DFT results

With r2SCAN+rVV10, we obtain for C₂₄H₃₈N₈O₈ [P1̄] an electron effective mass of 15.00 m_e. With r2SCAN, we obtain for NaCa₂C₃H [P4/mbm] an electron effective mass of 0.94 m_e. With r2SCAN, we obtain for Ga2GeO5 [Pnnm] an electron effective mass of 0.32 m_e. Calculations on TcTl₂I₂Cl₄ [C2/m] with r2SCAN+rVV10 yield an electron effective mass of 1.80 m_e. With r2SCAN, we obtain for brownmillerite-type In₂Sr₂O₅ an electron effective mass of 0.33 m_e. With r2SCAN, we obtain for TiBaSi₂O₇ [C2] an electron effective mass of 20.00 m_e. With r2SCAN+U, we obtain for CoYBa₂O₅ [P2₁] an electron effective mass of 26.00 m_e. Calculations on C9H9N5O3 [Cc] with r2SCAN+rVV10 yield an electron effective mass of 21.00 m_e. Calculations on Pt₃MnSe₈ [R3̄m] with r2SCAN+rVV10 yield an electron effective mass of 0.54 m_e. With r2SCAN+rVV10, we obtain for OsKOBr₄ [C2/m] an electron effective mass of 4.00 m_e. With r2SCAN+rVV10, we obtain for Tl3Pb2SbS6 [C2/m] an electron effective mass of 0.44 m_e. Calculations on AuGdS₂ [R3̄m] with r2SCAN+rVV10 yield an electron effective mass of 0.87 m_e.